{"compound": "Zn₄MgSSe₄", "space_group": "R3m, rhombohedral", "method": "GGA-PBEsol", "elastic constant C13 [GPa]": 38.47, "elastic constant C33 [GPa]": 114.7, "elastic constant C44 [GPa]": 19.82, "Poisson's ratio (Hill average)": 0.324, "longitudinal speed of sound in a polycrystal [km/s]": 4.521, "transverse speed of sound in a polycrystal [km/s]": 2.307}
{"compound": "V₃NbTa", "space_group": "Cm, monoclinic", "system": "pressurized to 12 GPa", "method": "SevenNet-0 (machine-learned potential)", "volume [Å³ per atom]": 14.7}
{"compound": "B2 ruthenium monosilicide", "system": "shear strain of +2.25% between the [110] and [001] directions", "method": "HISS", "lowest optical phonon at the zone centre (negative if imaginary) [cm⁻¹]": 204.6}
{"compound": "Sn₂GeSe₆", "space_group": "R-3, rhombohedral", "method": "HSE06+D3(BJ)", "theoretical band gap [eV]": 0.92}
{"compound": "ZrTi3Cu4", "space_group": "P4mm", "system": "on the lattice of ZrTi3Au4", "method": "r²SCAN", "resistivity from phonons at 300 K (in the basal plane) [μΩ cm]": 36.16, "resistivity from phonons at 300 K (along c) [μΩ cm]": 65.78, "electrons' mean free path at 300 K [nm]": 3.783}
{"compound": "GaBa₂Te₄", "space_group": "P2₁/m, monoclinic", "method": "GGA-PBEsol", "density of states within about 0.4 eV of the Fermi level [states/eV per atom]": 0.085, "shear modulus (Hill average) [GPa]": 14.30, "Young's modulus (Hill average) [GPa]": 36.74, "highest zone-centre vibration of the computed cell [cm⁻¹]": 220.2, "Poisson's ratio (Hill average)": 0.284, "longitudinal speed of sound in a polycrystal [km/s]": 2.870}
{"compound": "Hf₂NSe", "space_group": "P6₃/mmc, hexagonal", "method": "HSE12s+SOC", "theoretical band gap [eV]": 0.00}
{"compound": "K2HgSiSe4", "space_group": "I-42m", "system": "+2.4% uniaxial strain along [001], other dimensions held", "method": "GGA-PBEsol", "theoretical smallest direct gap [eV]": 1.804}
{"compound": "Mo₃W₂C₅", "space_group": "P-6m2, hexagonal", "method": "HSE", "density of states within about 0.2 eV of the Fermi level [states/eV per atom]": 0.131}
{"compound": "TaWC", "space_group": "Cm", "method": "r²SCAN+SOC", "formation energy [eV per atom]": -0.40}
{"compound": "Cu₃Pd", "space_group": "Cmcm, orthorhombic", "method": "r²SCAN", "electron-phonon coupling constant λ": 0.128, "electrons' mean free path at 300 K [nm]": 31.14}
{"compound": "MoZnN₂", "space_group": "P6₃/mmc, hexagonal", "method": "GGA-PBEsol", "remark": "doubtful: the gap is so narrow that the bands may be inverted", "hole mass (harmonic mean over directions) [m_e]": 0.801}
{"compound": "BiLaO₂Se", "space_group": "P2₁/m, monoclinic", "method": "HSE", "lattice constant a [Å]": 6.840, "lattice constant b [Å]": 4.094, "lattice constant c [Å]": 7.856, "density [g/cm³]": 7.235, "mean distance to the nearest neighbour [Å]": 2.460, "β of the conventional cell [°]": 106.8}
{"compound": "PdPt₃", "space_group": "I4/mmm, tetragonal", "system": "(001) in-plane biaxial strain of +3%", "method": "AM05", "volume [Å³ per atom]": 15.0}
{"compound": "KAgC2", "space_group": "P4/mmm", "method": "HSE", "volume [Å³ per atom]": 24.8}
{"compound": "ScMnAsO", "space_group": "P4/nmm", "system": "-0.5% biaxial strain in the (001) plane", "method": "CHGNet 0.3.0 (machine-learned potential)", "volume [Å³ per atom]": 15.6}